DFT results

r²SCAN gives RhPt6Al (P4/mmm) a stiffness coefficient c11 of 322 GPa, a stiffness coefficient c12 of 219 GPa, a stiffness coefficient c13 of 208 GPa, a stiffness coefficient c33 of 338 GPa, a stiffness coefficient c44 of 95.3 GPa and a stiffness coefficient c66 of 105 GPa.
r²SCAN predicts that Mg2Zn3Ga (Cm) has a plasma energy of 7.30 eV, a square root of the mean-square Fermi velocity of 11.8 ×10⁵ m/s, a bulk resistivity × electron mean free path of 11.2 ×10⁻¹⁶ Ω m², a plasma frequency along the direction where it is lowest of 7.03 eV, a maximum plasma energy ħω_p of 7.54 eV and a product of bulk resistivity and mean free path (ρ0λ) along the optimal axis of 10.5 ×10⁻¹⁶ Ω m².
r²SCAN predicts that Zr3Ni4Ge2Si2 (Immm) has an electron occupation of the 4d subshell per zirconium atom of 3.2, a mean energy of the filled zirconium 4d states measured from the Fermi level of -2.95 eV, an electron occupation of the 3d subshell per nickel atom of 8.9, a mean energy of the filled nickel 3d states measured from the Fermi level of -2.55 eV, an electron occupation of the 4s subshell per germanium atom of 1.3 and a mean energy of the filled germanium 4s states measured from the Fermi level of -9.60 eV.
r²SCAN gives ScZrIrCu (F-43m) a color coordinate L* of 71, a color coordinate a* of -2, a CIELAB b* of 12 and a C* (CIELAB color) of 13.